DFT results

When Ti3Co4Ag in P3m1 is calculated with PBEsol, the density of states within about 0.2 eV of the Fermi energy is 1.228 states/eV per atom, the spin polarization P close to the Fermi level is -42.50 % and the largest local spin magnetic moment μ_spin is 1.728 Bohr magnetons.

When WTiS4 in P-6m2 is calculated with LDA, the density of states within about 0.2 eV of the Fermi energy is 0.262 states/eV per atom.

We ran HSE06 on BaIr2BAs in No. 107 (shear strain of +3.6% between the [110] and [001] directions) and found that its density of states within about 0.2 eV of the Fermi energy is 0.213 states/eV per atom.

When Au2InBi2 in No. 194 (under an applied pressure of 4 GPa) is calculated with PBEsol, the density of states within about 0.2 eV of the Fermi energy is 0.332 states/eV per atom.